At the r2SCAN+rVV10 with HSE06 band edges level, a Pt2Te3(0001) [R-3m] contact to Sr4P2O(001) [I4/mmm] (remark: this method failed a lab check: a barrier's change between two metals on one substrate) shows a barrier height Φ_Bn of 1.24 eV and a barrier height Φ_Bp of 0.67 eV.
At the r2SCAN+rVV10 with HSE06 band edges level, Fm-3m CoSi2(111) on R-3m Ba3P2O8(0001) (remark: this method failed a lab check: a barrier's change between two metals on one substrate) shows a barrier height Φ_Bn of 5.96 eV and a barrier height Φ_Bp of 1.10 eV.
According to r2SCAN with HSE06 band edges, LaC2 on BAs(001) (remark: this method failed its lab check) has a barrier height Φ_Bn of 1.31 eV and a barrier height Φ_Bp of 0.45 eV.
According to r2SCAN+rVV10 with HSE06 band edges, a Ti2AlC(0001) [P63/mmc] contact to Li3As(0001) [P63/mmc] (remark: this method failed a lab check: a barrier's change between two metals on one substrate) has a barrier height Φ_Bn of -0.33 eV and a barrier height Φ_Bp of 1.41 eV.
According to r2SCAN+rVV10 with HSE06 band edges, an Ir2P(110) [Fm-3m] contact to GdScO3(100) [Pnma] (remark: this method failed a lab check: a barrier's change between two metals on one substrate; 4f levels left out) has a barrier height Φ_Bn of 3.28 eV and a barrier height Φ_Bp of 3.00 eV.
According to r2SCAN+rVV10 with HSE06 band edges, V(110) on LaScO3(001) (orthorhombic perovskite structure) has a barrier height Φ_Bn of 1.13 eV.
At the r2SCAN with hybrid band edges level, amorphous HfO2 on SiGe3 (remark: a learned potential made the glass; this method failed its lab check) shows an electron tunneling barrier of 2.486 eV and a hole tunneling barrier of 2.929 eV.
According to r2SCAN with HSE06 band edges, ZrNi3 on 6H-SiC(0001) (remark: this method failed its lab check) has a barrier height Φ_Bn of 1.26 eV and a barrier height Φ_Bp of 1.65 eV.
At the r2SCAN+rVV10 with HSE06 band edges level, 1L arsenene on a PdTe2 electrode (remark: this method failed a lab check: a barrier's change between two contacts, against spectra) shows a barrier height Φ_Bn of 0.98 eV and a barrier height Φ_Bp of 1.125 eV.
According to r2SCAN+rVV10 with HSE06 band edges, a Zr5Ge3(10-10) [P63/mcm] contact to SrTiO3(110) [Pm-3m] (remark: this method failed a lab check: a barrier's change between two metals on one substrate) has a barrier height Φ_Bn of 0.08 eV and a barrier height Φ_Bp of 3.25 eV.
According to r2SCAN+rVV10 with HSE06 band edges, a CoSi2(110) [Fm-3m] contact to AgInS2(101) [I-42d] (remark: this method failed a lab check: a barrier's change between two metals on one substrate) has a barrier height Φ_Bn of 0.12 eV and a barrier height Φ_Bp of 1.34 eV.
According to r2SCAN+rVV10 with HSE06 band edges, C2/m Ta2Te3(20-1) on P-31m SrSb2O6(10-12) (remark: this method failed a lab check: a barrier's change between two metals on one substrate) has a barrier height Φ_Bn of 1.53 eV and a barrier height Φ_Bp of 3.32 eV.